PBEsol gives MgCuO2 (R-3m) a density of 5.324 g/cm³, a mean distance to the nearest neighbour of 2.099 Å, a lattice constant a of 2.999 Å, a lattice constant c of 14.40 Å and a mean distance from the Cu site to its 6 nearest neighbours of 2.123 Å.